{"formula": "1T-tin diselenide", "sg": "P-3m1, trigonal", "case": "2D sheet, 2 ML", "xc": "SevenNet-0+D3(BJ) (machine-learned potential)", "cleaving energy [J m⁻²]": 0.3}
{"formula": "MoReS3Se", "sg": "Pm", "case": "sheet, 2 layers", "xc": "PBE+D3(BJ)", "cleaving energy [J m⁻²]": 0.6}
{"formula": "RhAsI", "sg": "P3m1, trigonal", "case": "2D sheet, 3 ML", "xc": "PBE+D3(BJ)", "cleaving energy [J m⁻²]": 0.8}
{"formula": "SnBiSbTe4", "sg": "R3m, rhombohedral", "case": "2D sheet, 1L", "xc": "rev-vdW-DF2", "cleaving energy [J m⁻²]": 0.3}